Computed values

- transition state for gas-phase addition of HCHO to MoO$_2$I$_2$ to form Mo(HCOO)(OH)I$_2$, singlet path, step 1 of 2: ωB97X-D3(BJ) modulus of the imaginary frequency ω‡ 422 cm⁻¹, Mo–O distance for the extra bond between the two reactants 2.15 Å, MBO(Mo–O) for the additional bond between reactants 1 and 2 0.52, O–C distance for the extra bond between the two reactants 1.87 Å, MBO(O–C) for the additional bond between reactants 1 and 2 0.36, Hirshfeld group charge Q of the atoms originating from the first reactant -0.04 e
- transition state of the gas-phase reaction Al(CH3)3 + cyclo[NHSiH2NHSiH2] → Al(cyclo[NSiH2NHSiH2])(CH3)2 + CH4, singlet path; second reactant: a molecular model of a silazane ring of two Si; surface modeled: silicon nitride: ωB97X-D3(BJ) modulus of the imaginary frequency ω‡ 1480 cm⁻¹, Al–H distance for the extra bond between the two reactants 1.77 Å, MBO(Al–H) for the additional bond between reactants 1 and 2 0.19, Hirshfeld group charge Q of the atoms originating from the first reactant -0.02 e
- transition state of the gas-phase oxygen transfer MoCl4 + N2O → MoOCl4 + N2, singlet path: ωB97X-D3(BJ) (remark: spin-contaminated) modulus of the imaginary frequency ω‡ 1394 cm⁻¹, Mo–N distance for the extra bond between the two reactants 3.00 Å, MBO(Mo–N) for the additional bond between reactants 1 and 2 0.13, Hirshfeld group charge Q of the atoms originating from the first reactant -0.04 e, magnitude of the net spin population on the first reactant's atoms 0.10
- transition state of the gas-phase protolysis Ir(acac)(CO)2 + HN(CH3)2 → Ir(N(CH3)2)(CO)2 + Hacac, singlet path; Hacac: acetylacetone (enol), acac: acetylacetonate: ωB97X-D3(BJ) modulus of the imaginary frequency ω‡ 97 cm⁻¹, Ir–H distance for the extra bond between the two reactants 2.18 Å, MBO(Ir–H) for the additional bond between reactants 1 and 2 0.20, Hirshfeld group charge Q of the atoms originating from the first reactant 0.11 e
- transition state of the gas-phase abstraction Al(CH3CH(CH3)O)(CH3)2 + OH → Al(CH3CH(CH3)O)(CH2)(CH3) + H2O, doublet path: ωB97X-D3(BJ) modulus of the imaginary frequency ω‡ 1195 cm⁻¹, Al–O distance for the extra bond between the two reactants 1.87 Å, MBO(Al–O) for the additional bond between reactants 1 and 2 0.70, Hirshfeld group charge Q of the atoms originating from the first reactant 0.09 e, N$_α$ − N$_β$ on the first reactant fragment 0.94
- the transition state of the gas-phase protolysis Cu(acac)2 + HI → Cu(acac)I + Hacac, doublet path; Hacac: acetylacetone (enol), acac: acetylacetonate: ωB97X-D3(BJ) modulus of the imaginary frequency ω‡ 23 cm⁻¹, Hirshfeld group charge Q of the atoms originating from the first reactant 0.37 e, N$_α$ − N$_β$ on the first reactant fragment 1.00
- the transition state of the gas-phase reaction HF + Si(NH2)(OSiH3)3 → NH3 + SiF(OSiH3)3, singlet path; second reactant: a molecular model of an amino group on oxide; surface modeled: silicon oxynitride: ωB97X-D3(BJ) modulus of the imaginary frequency ω‡ 220 cm⁻¹, Hirshfeld group charge Q of the atoms originating from the first reactant -0.15 e
- the transition state of the gas-phase reaction MoH2Cp2 + cyclo[OSiH2OSiH2] → MoH(OSiH2OSiH3)Cp2, singlet path; second reactant: a molecular model of a siloxane ring of two Si; surface modeled: silica: ωB97X-D3(BJ) modulus of the imaginary frequency ω‡ 316 cm⁻¹, Mo–Si distance for the extra bond between the two reactants 3.50 Å, MBO(Mo–Si) for the additional bond between reactants 1 and 2 0.14, Hirshfeld group charge Q of the atoms originating from the first reactant 0.54 e
- the transition state of the gas-phase abstraction Ga(CH3)3 + CH3 → Ga(CH2)(CH3)2 + CH4, doublet path: ωB97X-D3(BJ) modulus of the imaginary frequency ω‡ 1721 cm⁻¹, Hirshfeld group charge Q of the atoms originating from the first reactant 0.00 e, N$_α$ − N$_β$ on the first reactant fragment 0.47
- TiBr$_4$ + H$_2$O$_2$ → Ti(OOH)Br$_3$ + HBr TS (protolysis, gas phase), singlet path: ωB97X-D3(BJ) modulus of the imaginary frequency ω‡ 716 cm⁻¹, Hirshfeld group charge Q of the atoms originating from the first reactant -0.12 e
- the transition state of the gas-phase oxidative addition MoCp2 + CH3OH → MoH(CH3O)Cp2, singlet path: ωB97X-D3(BJ) modulus of the imaginary frequency ω‡ 1335 cm⁻¹, Hirshfeld group charge Q of the atoms originating from the first reactant 0.17 e
- transition state for the gas-phase silylation reaction MoO$_2$F$_2$ + SiH$_2$Cl$_2$ → MoO$_2$(SiHCl$_2$)F + HF, singlet path: ωB97X-D3(BJ) modulus of the imaginary frequency ω‡ 1038 cm⁻¹, Mo–H distance for the extra bond between the two reactants 1.94 Å, MBO(Mo–H) for the additional bond between reactants 1 and 2 0.21, Hirshfeld group charge Q of the atoms originating from the first reactant -0.09 e
- transition state for the gas-phase abstraction reaction SiCl$_4$ + H → SiCl$_3$ + HCl, doublet path: ωB97X-D3(BJ) modulus of the imaginary frequency ω‡ 641 cm⁻¹, Si–H distance for the extra bond between the two reactants 3.78 Å, MBO(Si–H) for the additional bond between reactants 1 and 2 0.13, Hirshfeld group charge Q of the atoms originating from the first reactant -0.05 e, N$_α$ − N$_β$ on the first reactant fragment 0.62
- transition state of the gas-phase ligand metathesis of SiBr$_4$ with Si$_2$H$_6$ yielding SiHBr$_3$ and SiH$_3$SiH$_2$Br, singlet path: ωB97X-D3(BJ) modulus of the imaginary frequency ω‡ 240 cm⁻¹, Si···Si separation in the additional bonding interaction between the two reactants 3.03 Å, bond order from Mayer analysis of the extra Si···Si contact between the two reacting species 0.13, Hirshfeld group charge Q of the atoms originating from the first reactant -0.01 e
- transition state of the gas-phase ligand exchange Ru(acac)2(CO)2 + SiH2Cl2 → Ru(acac)Cl(CO)2 + SiH2ClOC(CH3)(CHC(CH3)(O)), singlet path; acac: acetylacetonate: ωB97X-V modulus of the imaginary frequency ω‡ 93 cm⁻¹, Hirshfeld group charge Q of the atoms originating from the first reactant 0.42 e
- the transition state of the gas-phase oxidative addition MoCl4 + NH3 → MoH(NH2)Cl4, triplet path: ωB97X-D3(BJ) modulus of the imaginary frequency ω‡ 75 cm⁻¹, Cl–N distance for the extra bond between the two reactants 2.34 Å, MBO(Cl–N) for the additional bond between reactants 1 and 2 0.39, Hirshfeld group charge Q of the atoms originating from the first reactant 0.00 e, N$_α$ − N$_β$ on the first reactant fragment 1.46
- transition state of the gas-phase ligand metathesis of BF$_3$ with BCl$_3$ yielding BClF$_2$ and BCl$_2$F, singlet path, step 2 of 2: ωB97X-D3(BJ) modulus of the imaginary frequency ω‡ 231 cm⁻¹, Hirshfeld group charge Q of the atoms originating from the first reactant -0.06 e
- transition state of the gas-phase ligand metathesis of GaF$_3$ with SiH$_2$Cl$_2$ yielding GaHF$_2$ and SiHCl$_2$F, singlet path: ωB97X-D3(BJ) modulus of the imaginary frequency ω‡ 115 cm⁻¹, Ga–Si distance for the extra bond between the two reactants 2.76 Å, MBO(Ga–Si) for the additional bond between reactants 1 and 2 0.19, Hirshfeld group charge Q of the atoms originating from the first reactant -0.05 e
- transition state for gas-phase oxidative addition of HCl to CoCl$_2$ to give CoHCl$_3$, doublet path: ωB97X-D3(BJ) (remark: spin-contaminated) modulus of the imaginary frequency ω‡ 478 cm⁻¹, Hirshfeld group charge Q of the atoms originating from the first reactant 0.01 e, N$_α$ − N$_β$ on the first reactant fragment 1.04
- transition state of the gas-phase ligand exchange WCl5 + SiH3N(CH3)2 → W(N(CH3)2)Cl4 + SiH3Cl, doublet path: ωB97X-D3(BJ) modulus of the imaginary frequency ω‡ 112 cm⁻¹, Hirshfeld group charge Q of the atoms originating from the first reactant -0.01 e, N$_α$ − N$_β$ on the first reactant fragment 0.99
- transition state of the gas-phase ligand exchange Si(CH3)3(N(CH3)2) + Si2H6 → SiH(CH3)2(N(CH3)2) + CH3SiH2SiH3, singlet path: ωB97X-D3(BJ) modulus of the imaginary frequency ω‡ 419 cm⁻¹, Si···Si separation in the additional bonding interaction between the two reactants 2.66 Å, bond order from Mayer analysis of the extra Si···Si contact between the two reacting species 0.28, Hirshfeld group charge Q of the atoms originating from the first reactant 0.15 e
- transition state for the abstraction channel leading to RuCl3 + SiH3Cl in the gas-phase reaction of RuCl4 with SiH3, quartet path: ωB97X-D3(BJ) modulus of the imaginary frequency ω‡ 92 cm⁻¹, Ru–Si distance for the extra bond between the two reactants 2.50 Å, MBO(Ru–Si) for the additional bond between reactants 1 and 2 0.64, Hirshfeld group charge Q of the atoms originating from the first reactant -0.11 e, N$_α$ − N$_β$ on the first reactant fragment 3.03
- TaCl$_5$ + CH$_3$OH → Ta(CH$_3$O)Cl$_4$ + HCl TS (protolysis, gas phase), singlet path: ωB97X-D3(BJ) modulus of the imaginary frequency ω‡ 668 cm⁻¹, Hirshfeld group charge Q of the atoms originating from the first reactant -0.06 e
- transition state for the gas-phase silylation reaction Zn(C$_2$H$_5$)$_2$ + SiH$_2$Cl$_2$ → Zn(SiHCl$_2$)(C$_2$H$_5$) + C$_2$H$_6$, singlet path: ωB97X-D3(BJ) modulus of the imaginary frequency ω‡ 1421 cm⁻¹, Zn–Cl distance for the extra bond between the two reactants 2.51 Å, MBO(Zn–Cl) for the additional bond between reactants 1 and 2 0.37, Zn–H distance for the extra bond between the two reactants 1.89 Å, MBO(Zn–H) for the additional bond between reactants 1 and 2 0.16, Hirshfeld group charge Q of the atoms originating from the first reactant 0.19 e
- the transition state of the gas-phase ligand exchange SiH(CH3)3 + Zn(C2H5)2 → Si(CH2CH3)(CH3)3 + ZnH(C2H5), singlet path: ωB97X-D3(BJ) modulus of the imaginary frequency ω‡ 226 cm⁻¹, Si–Zn distance for the extra bond between the two reactants 2.53 Å, MBO(Si–Zn) for the additional bond between reactants 1 and 2 0.32, Hirshfeld group charge Q of the atoms originating from the first reactant -0.08 e
- transition state for gas-phase addition of H$_2$ to MoO$_2$I$_2$ to form Mo(OH)$_2$I$_2$, singlet path: ωB97X-D3(BJ) modulus of the imaginary frequency ω‡ 2090 cm⁻¹, Mo–H distance for the extra bond between the two reactants 2.39 Å, MBO(Mo–H) for the additional bond between reactants 1 and 2 0.19, Hirshfeld group charge Q of the atoms originating from the first reactant -0.10 e
- the transition state of the gas-phase protolysis Ga(C2H5)3 + N2H4 → Ga(NH2NH)(C2H5)2 + C2H6, singlet path: ωB97X-D3(BJ) modulus of the imaginary frequency ω‡ 1564 cm⁻¹, Ga–H distance for the extra bond between the two reactants 1.84 Å, MBO(Ga–H) for the additional bond between reactants 1 and 2 0.15, Hirshfeld group charge Q of the atoms originating from the first reactant 0.01 e
- transition state of the gas-phase oxidative addition Rh(MeCp) + H2O → RhH(MeCp)(OH), singlet path: ωB97X-D3(BJ) modulus of the imaginary frequency ω‡ 1205 cm⁻¹, Hirshfeld group charge Q of the atoms originating from the first reactant 0.17 e
- transition state for gas-phase oxidative addition of NH$_3$ to Rh(CH$_2$CHCH$_2$)(CO)$_2$ to give RhH(CH$_2$CHCH$_2$)(NH$_2$)(CO)$_2$, singlet path: ωB97X-D3(BJ) modulus of the imaginary frequency ω‡ 1038 cm⁻¹, Hirshfeld group charge Q of the atoms originating from the first reactant 0.16 e
- transition state of the gas-phase reaction HfCp2Cl2 + C6H5OH → Hf(OC6H5)Cp2Cl + HCl, singlet path; second reactant: a molecular model of a phenolic hydroxyl; surface modeled: an oxidised carbon mask, or a resist: ωB97X-D3(BJ) modulus of the imaginary frequency ω‡ 79 cm⁻¹, Hirshfeld group charge Q of the atoms originating from the first reactant -0.04 e
- transition state of the gas-phase ligand metathesis of Rh(CH$_2$CHCH$_2$)(CO)$_2$ with AlH$_3$ yielding RhH(CO)$_2$ and AlH$_2$(CH$_2$CHCH$_2$), singlet path, step 1 of 2: ωB97X-D3(BJ) modulus of the imaginary frequency ω‡ 104 cm⁻¹, Rh–Al distance for the extra bond between the two reactants 2.46 Å, MBO(Rh–Al) for the additional bond between reactants 1 and 2 0.53, Hirshfeld group charge Q of the atoms originating from the first reactant 0.14 e
- NbF$_5$ + CH$_3$OH → Nb(CH$_3$O)F$_4$ + HF TS (protolysis, gas phase), singlet path: ωB97X-D3(BJ) modulus of the imaginary frequency ω‡ 462 cm⁻¹, Hirshfeld group charge Q of the atoms originating from the first reactant -0.07 e